Ga2MgSiN4 (I-42m, tetragonal), (110) surface by DFT (r2SCAN) (remark: from the mean of two faces 0.9 eV apart) => semilocal EA 2.76 eV, ionisation potential from a semi-local functional 6.08 eV
BaTe2O6 (Cmcm, orthorhombic), (110) surface by r2SCAN+rVV10 => semilocal EA 3.31 eV, ionisation potential from a semi-local functional 5.97 eV
C6Te2F12 (P21/c, monoclinic), (011) surface by r2SCAN+rVV10 (remark: about 0.4 eV less on a face of like energy) => semilocal EA 4.22 eV, ionisation potential from a semi-local functional 6.34 eV
chalcopyrite AgInS2 (I-42d), (101) surface by r2SCAN+rVV10 => semilocal EA 5.01 eV, ionisation potential from a semi-local functional 5.88 eV
CoSi3P3 (P21, monoclinic), (101) surface by r2SCAN+rVV10 => semilocal EA 4.17 eV, ionisation potential from a semi-local functional 5.66 eV
TiK2TeO6 (R3, rhombohedral), (11-20) surface by r2SCAN+rVV10 (remark: a learned potential puts a cut that couldn't be used 0.24 J/m² lower) => semilocal EA 3.78 eV, ionisation potential from a semi-local functional 6.77 eV
orthorhombic CoTbO3, (100) surface by r2SCAN+rVV10 (remark: about 0.3 eV more on a face of like energy; 4f levels left out) => semilocal EA 4.77 eV, ionisation potential from a semi-local functional 5.77 eV
GaBaH5 (Pmn21, orthorhombic), (10-1) surface by DFT (r2SCAN) (remark: about 0.8 eV less on a face of like energy; a learned potential puts a cut that couldn't be used 0.14 J/m² lower) => semilocal EA 3.03 eV, ionisation potential from a semi-local functional 6.62 eV